A neutral Ga-on-Al antisite (site 3 of 3) in Ga5Al3AsSb7 (Pmm2) (32-atom cell, from the pure elements) was studied in r²SCAN+D4, where its formation energy equals 0.22 eV. A neutral molybdenum vacancy defect in Ti₂Mo₂C₃ (R-3m) (28-atom cell, from the pure elements) was studied in PBEsol, where its formation energy equals 4.47 eV. Within MACE-MPA-0 (machine-learned potential), neutral antisite indium on the magnesium sublattice in Mg₂HfIn (P4/mmm) (32-atom cell, from the pure elements) is found to have a formation energy of -0.31 eV. Neutral antisite calcium on the molybdenum sublattice in CaMo₂Ge₂C (P4/mmm) (24-atom cell, from the pure elements) was studied in PBEsol, where its formation energy equals 1.89 eV. Within PET-OMat-S (machine-learned potential), the neutral scandium self-interstitial in Sc₂Rh₅P₂ (P4/mmm) (36-atom cell, from the pure elements) is found to have a formation energy of 3.52 eV. Within PET-OMat-S (machine-learned potential), the neutral indium self-interstitial in CaIn₂PbCl₆ (R3) (30-atom cell, from the pure elements) is found to have a formation energy of 1.23 eV. A neutral Te interstitial in Mo3S3Se2Te (P3m1) (36-atom cell, from the pure elements) was studied in rVV10, where its formation energy equals 2.89 eV. Within r2SCAN, a neutral Ag-on-Na antisite in NaAg2PS4 (I-42m) (32-atom cell, from the pure elements) is found to have a formation energy of 2.49 eV. A neutral Ti vacancy (site 2 of 3) in Ti4Mo3Al9 (P4/mmm) (32-atom cell, from the pure elements) was studied in HSE06 (remark: doubtful: it includes the strain energy of another functional's geometry), where its formation energy equals 1.58 eV. Within optB88-vdW, a neutral Sc vacancy (site 3 of 3) in Sc3HfSn2C2 (P3m1) (32-atom cell, from the pure elements) (remark: doubtful: it includes the strain energy of another functional's geometry) is found to have a formation energy of 4.74 eV. Neutral antisite aluminum on the magnesium sublattice (next to 1 Al, 3 Mg and 12 Zn) in Mg₃Zn₈Al (Cm) (36-atom cell, from the pure elements) was studied in r²SCAN+D3(BJ), where its formation energy equals 0.79 eV. A neutral zirconium vacancy defect (site 2 of 3) in ordered Hf₀.₆₂₅Zr₀.₃₇₅C (P3m1) (48-atom cell, from the pure elements) was studied in HSE06 (remark: doubtful: it includes the strain energy of another functional's geometry), where its formation energy equals 8.56 eV.